DFT results

r2SCAN run on BaSrLaRuO6 (R3, No. 146), +3% axial strain in the [11-20] direction (remark: not the ground state) finished: softest optical mode frequency at q = 0 (negative if unstable) = 60.15 cm-1
r2SCAN run on Ni2B (I4/mcm, No. 140), +2.4% axial strain along [001] at fixed cross-section finished: softest optical mode frequency at q = 0 (negative if unstable) = 133.5 cm-1
PBEsol run on GdSeF (P4/nmm, No. 129), with the lattice vectors of GdSF finished: softest optical mode frequency at q = 0 (negative if unstable) = 90.58 cm-1
HSE06 run on Cd5ZnSeS3Te2 (Cm, No. 8), -3% isotropic strain within the (010) plane finished: softest optical mode frequency at q = 0 (negative if unstable) = 33.96 cm-1
r2SCAN run on CuF3 (R-3c, No. 167) finished: softest optical mode frequency at q = 0 (negative if unstable) = 100.1 cm-1
HSE06+D3(BJ) run on LiSbS2 (Pnma, No. 62) finished: softest optical mode frequency at q = 0 (negative if unstable) = 10.67 cm-1
PET-OMAD-S (machine-learned potential) run on V2Al3 (C2/m), +2% uniaxial strain along [001] finished: softest optical mode frequency at q = 0 (negative if unstable) = 191.8 cm-1
HISS run on MgLaCu2 (Fm-3m, No. 225) finished: softest optical mode frequency at q = 0 (negative if unstable) = 53.19 cm-1